Calculated properties

MACE-MPA-0 (machine-learned potential) predicts that KAlGeO4 (P31c, No. 159) (remark: without LO-TO splitting) has an ω_max(Γ) of 966 cm-1.
GGA-PBE gives In5BN6 (Pmm2, No. 25) (remark: without LO-TO splitting) an ω_max(Γ) of 943 cm-1.
r²SCAN gives SnP3 (R-3m, No. 166) (remark: without LO-TO splitting) an ω_max(Γ) of 409 cm-1.
GGA-PBE predicts that zinc-blende SiSn (uniaxially strained by +2% along [111], zero transverse strain) (remark: without LO-TO splitting) has an ω_max(Γ) of 329 cm-1.
GGA-PBEsol gives a sheet of PtAsF (+3% in-plane uniaxial strain perpendicular to the shortest lattice vector, other dimensions fixed) (remark: without LO-TO splitting) an ω_max(Γ) of 335 cm-1.
MACE-MPA-0 (machine-learned potential) gives PbZnSSe (R3m, No. 160) (remark: doubtful: it relaxed to a cell whose proportions differ from the given one's by over 8%; without LO-TO splitting) an ω_max(Γ) of 233 cm-1.
GGA-PBEsol predicts that Ru2IrNi (P-6m2, No. 187) (remark: without LO-TO splitting) has an ω_max(Γ) of 264 cm-1.
RPBE gives CdCrO4 (I41/amd, No. 141) (remark: without LO-TO splitting) an ω_max(Γ) of 880 cm-1.
PET-OMAD-S+D3(BJ) (machine-learned potential) gives SrHfSb2Te2 (P4mm, No. 99) (-2.25% biaxial strain in (100), no Poisson relaxation) (remark: without LO-TO splitting) an ω_max(Γ) of 182 cm-1.
SevenNet-l3i5 (machine-learned potential) gives IrCuAl5 (Cm, No. 8) (remark: without LO-TO splitting) an ω_max(Γ) of 395 cm-1.
GFN1-xTB (tight binding) predicts that Si3Sn (P-4m2, No. 115) ((001)-plane biaxial strain: -0.8%) (remark: without LO-TO splitting) has an ω_max(Γ) of 461 cm-1.
GGA-PBEsol gives monoclinic NaOH (P21/m, No. 11) ((010)-plane biaxial strain: +1.5%) (remark: without LO-TO splitting) an ω_max(Γ) of 3673 cm-1.
DFT-LDA predicts that GaAlNP (P3m1, No. 156) ((0001)-plane biaxial strain: -1%) (remark: without LO-TO splitting) has an ω_max(Γ) of 558 cm-1.
MS2 predicts that a sheet of MoS2 (remark: without LO-TO splitting) has an ω_max(Γ) of 480 cm-1.
PET-OMat-S (machine-learned potential) predicts that IrNi3Ge2Si2 (Pm, No. 6) (remark: without LO-TO splitting) has an ω_max(Γ) of 404 cm-1.
PET-OMat-S (machine-learned potential) predicts that IrNiGe2 (Pmc21, No. 26) (remark: without LO-TO splitting) has an ω_max(Γ) of 259 cm-1.